First-principles data

At the r2SCAN level, hexagonal LiZnSb shows a calculated density of 5.31 g/cm3, a formation energy with respect to competing phases of -45 meV/atom and a cohesive energy of the solid of 2.32 eV per atom. As measured, it has a density of 5.222 g/cm³ (GaGeLi type).
At the r²SCAN+rVV10 level, RbTaNiAs2 in I-4m2 shows a calculated density of 6.90 g/cm3, a formation energy with respect to competing phases of -17 meV/atom and a cohesive energy of the solid of 4.60 eV per atom.
At the r2SCAN level, Hf2TeO6 in P21 shows a calculated density of 8.13 g/cm3, a formation energy with respect to competing phases of 72 meV/atom and a cohesive energy of the solid of 6.39 eV per atom.
According to r2SCAN, Na3FeO2 in Ibam has a calculated density of 3.08 g/cm3, a formation energy with respect to competing phases of 119 meV/atom and a cohesive energy of the solid of 3.47 eV per atom.